Simulation summary

According to PBEsol, V4InGeN2 in P-6m2 has a calculated VBM–CBM gap of 0.00 eV.

According to r2SCAN, Y2GeS in R-3m has a ΔEf of -1.72 eV per atom.

At the HSE06 level, BaAu2GeSe4 in I222 shows a calculated VBM–CBM gap of 1.28 eV.

According to GFN1-xTB (tight binding), C3Si2 in I41/amd has a lowest ω_opt(Γ) (< 0 if imaginary) of 55.13 1/cm.

According to PBEsol, niobium phosphide (NbP2) in C2/m (+2.4% [010] uniaxial strain) has a volume of 15.9 Å³/atom.

According to r2SCAN, Ni2SnSb in P-6m2 (+2.4% biaxial strain in the (0001) plane) has a (0001) out-of-plane strain of -1.888 %.

According to r2SCAN, BeCu2GeTe4 in I-42m (lattice fixed to that of BeCu2SiTe4) has a mean distance to the closest neighbouring atom of 2.500 Å and a mean Ge-site bond distance (CN = 4) of 2.640 Å.

At the PET-OMat-S (machine-learned potential) level, zirconium platinum sulfide (ZrPt3S8) in P-3m1 (remark: doubtful: it includes the strain energy of another functional's geometry) shows a ΔEf of -0.66 eV per atom.